crystal & symmetry & method & result \\
\hline
potassium sodium cerium sulfide K₂Na₂CeS₄ & C2/m, monoclinic & HSE & calculated bandgap energy 2.2 eV \\
Cs₂SeBr₂Cl₄ & I4/mmm, tetragonal & r2SCAN+rVV10 & convex hull distance ΔE_hull 3 meV atom⁻¹; cohesive energy (E_coh) 2.72 eV per atom; density ρ 3.85 g cm⁻³ \\
LuAu₃Al₇ intermetallic & R3̄c, rhombohedral & r²SCAN & Re(ε) at 633 nm 10; imaginary dielectric function ε2(633 nm) 34 \\
SiCCl3F3 & C2/m & r2SCAN+rVV10 & density of states effective mass for electrons 3.5 m₀; conduction-band effective DOS at room temperature 1.7e+20 cm⁻³; energy of the next conduction band above the lowest one 0.23 eV; hole effective mass 4.7 m₀; hole density-of-states effective mass 9.6 m₀; Nv at room temperature 7.5e+20 cm⁻³ \\
W₄Cr₃ intermetallic & P6/mmm, hexagonal & r²SCAN & stiffness matrix element C11 461 GPa; stiffness matrix element C12 272 GPa; stiffness matrix element C13 182 GPa; stiffness matrix element C33 547 GPa; stiffness matrix element C44 96.6 GPa \\
Y8GeAs3Te4 & R-3m & r2SCAN+rVV10 & band center ε_4s − EF of occupied As states -11.37 eV; n(As 4p) per atom summed over filled states 4.0; band center ε_4p − EF of occupied As states -3.28 eV; n(Te 5s) per atom summed over filled states 1.6; band center ε_5s − EF of occupied Te states -12.48 eV; n(Te 5p) per atom summed over filled states 4.6 \\
Ca₂Bi₂O₂S₃ & C2/m, monoclinic & r2SCAN shifted to the HSE06 gap & calculated absorption edge offset above Eg 0.09 eV; direct-transition absorption onset at α = 10 × 10⁴ cm⁻¹ 3.14 eV; optical absorption coefficient for vertical transitions at a wavelength of 589 nm 0.00 per μm; η_max of an ideal 0.5 μm thick solar cell (direct transitions only) 13.2 % \\
Sr₄Ag₃Bi₈ intermetallic & P4̄m2, tetragonal & r2SCAN+rVV10 & reflectance at a wavelength of 450 nm 22 %; reflectance at a wavelength of 550 nm 51 %; reflectance at a wavelength of 633 nm 70 %; reflectance at a wavelength of 650 nm 71 % \\